Computed values

At the PBEsol level, Co2NiAl in P4/mmm, #123 (ε_[110] = -2%, uniaxial) (remark: without LO-TO splitting) shows a top zone-centre optical mode of 381 cm-1.

According to r²SCAN, Mg4ZnS3Se2 in R3m, #160 (-1% biaxial strain parallel to (0001)) (remark: without LO-TO splitting) has a top zone-centre optical mode of 408 cm-1.

At the PBEsol level, Ag2HgSiSe4 in Pmn2_1, #31 (remark: without LO-TO splitting) shows a top zone-centre optical mode of 407 cm-1.

According to PBEsol, SrLaAg2Si2 in P-3m1, #164 (remark: without LO-TO splitting) has a top zone-centre optical mode of 279 cm-1.

According to PBEsol, BaPtBiO6 in P312 (+1% uniaxial strain along [11-20], other dimensions held) (remark: without LO-TO splitting) has a top zone-centre optical mode of 626 cm-1.

According to optB88-vdW, MoSnSSe3 in P3m1, #156 (remark: without LO-TO splitting) has a top zone-centre optical mode of 369 cm-1.

At the PBEsol level, PbCdSSe in P6_3mc, #186 (with the lattice vectors of HgCdSSe) (remark: without LO-TO splitting) shows a top zone-centre optical mode of 336 cm-1.

According to PET-OMat-S (machine-learned potential), CaAuGe in P-6m2, #187 (with the lattice vectors of BaAuGe) (remark: without LO-TO splitting) has a top zone-centre optical mode of 166 cm-1.

At the r²SCAN level, InAl4N2As3 in R3m, #160 (with the lattice vectors of InAl4N2P3) (remark: without LO-TO splitting) shows a top zone-centre optical mode of 756 cm-1.

At the LDA level, AlSiTe in R-3m, #166 (remark: without LO-TO splitting) shows a top zone-centre optical mode of 486 cm-1.

According to r²SCAN, Au6AgPd in Cmmm, #65 (remark: without LO-TO splitting) has a top zone-centre optical mode of 160 cm-1.

According to PBEsol, YBi2O4Br in P4/mmm, #123 (remark: without LO-TO splitting) has a top zone-centre optical mode of 529 cm-1.